Crystal; Space group; Case; Method; Result
In3NSb2; I-4m2; -; DFT (LDA); N(E) within ~0.4 eV of E_F 0.283 states/eV per atom
Zr3Ta2Ge3; P63/mcm; -; hybrid DFT (HSE06); N(E) within ~0.4 eV of E_F 0.446 states/eV per atom
Nb6NiAu; Pm-3; Ni-site Co (CoNi), 1 in 4; HSE12s; N(E) within ~0.4 eV of E_F 0.948 states/eV per atom
Mg6Ir; Cmcm; -; r2SCAN+rVV10; N(E) within ~0.4 eV of E_F 0.423 states/eV per atom
Ti4GaC2S; P-6m2; -; vdW-DF2; N(E) within ~0.4 eV of E_F 0.370 states/eV per atom
HfCo2; Fd-3m; neutral Co-on-Hf antisite defect (CoHf), 24-atom cell; DFT (r2SCAN); "N(E) within ~0.4 eV of E_F 0.856 states/eV per atom; spin polarization P close to the Fermi level -42.04 %; M_tot per cell 19.96 Bohr magnetons; maximum spin magnetic moment on a single atom 1.764 Bohr magnetons"
IrCo11; P-6m2; Co-site Rh (RhCo) (site 3 of 6), 3.03% Rh; DFT-PBEsol; "N(E) within ~0.4 eV of E_F 1.073 states/eV per atom; spin polarization P close to the Fermi level -30.98 %; M_tot per cell 52.08 Bohr magnetons; maximum spin magnetic moment on a single atom 1.690 Bohr magnetons"
Ru2Co4Cu; P3m1; -; vdW-DF; "N(E) within ~0.4 eV of E_F 1.058 states/eV per atom; spin polarization P close to the Fermi level -33.10 %; maximum spin magnetic moment on a single atom 1.635 Bohr magnetons"
antiperovskite La3AlN; Pm-3m; -; MS-PBEl; N(E) within ~0.4 eV of E_F 0.534 states/eV per atom
Zr2PdZn2; P4/mbm; neutral Zn-on-Pd antisite defect (ZnPd), 30-atom cell; DFT (r2SCAN); N(E) within ~0.4 eV of E_F 0.693 states/eV per atom
Ta3W13; Amm2; -; DFT (r2SCAN); N(E) within ~0.4 eV of E_F 0.365 states/eV per atom
FeCo2Ga; P4/mmm; neutral Ga-on-Co antisite defect (GaCo), 32-atom cell; DFT (r2SCAN); "N(E) within ~0.4 eV of E_F 0.383 states/eV per atom; spin polarization P close to the Fermi level -13.24 %; M_tot per cell 41.85 Bohr magnetons; maximum spin magnetic moment on a single atom 3.032 Bohr magnetons"
Pt5Ni4Cu; P4/mmm; Pt-site Ga (GaPt) (site 1 of 3), 20% Ga; DFT-PBEsol; "N(E) within ~0.4 eV of E_F 1.096 states/eV per atom; spin polarization P close to the Fermi level -25.89 %; M_tot per cell 2.649 Bohr magnetons; maximum spin magnetic moment on a single atom 0.763 Bohr magnetons"
LaCuIn; P31m; In-site Mg (MgIn), 1 in 9; BLYP; N(E) within ~0.4 eV of E_F 0.715 states/eV per atom
Ca2AuCu4As3; P-4m2; -; DFT-PBEsol; N(E) within ~0.4 eV of E_F 0.305 states/eV per atom
TiNb2Ru4Al; R-3m; neutral Nb-on-Ti antisite defect (NbTi), 32-atom cell; DFT (r2SCAN); N(E) within ~0.4 eV of E_F 0.592 states/eV per atom